When a bilayer of BiTeBr (Te-Bi-Br from the bottom) on BiTeBr (Br-Bi-Te from the bottom) in AcB BcA stacking (sites lettered from the bottom, anions in capitals) is calculated with HSE06-D3(BJ) on r²SCAN+rVV10 geometries (remark: not checked against measurements; sensitive to the layer spacing, which this method didn't relax), the energy relative to AcB CaB stacking is 186.42 meV per unit cell.